Calculated properties

crystal; space group; theory; mean distance from the Co site to its 8 nearest neighbours [Å]
Sn4Co3Au; C2/m; GGA-PBEsol; 2.601
CoCr3As4; P2/m; GGA-PBEsol; 2.480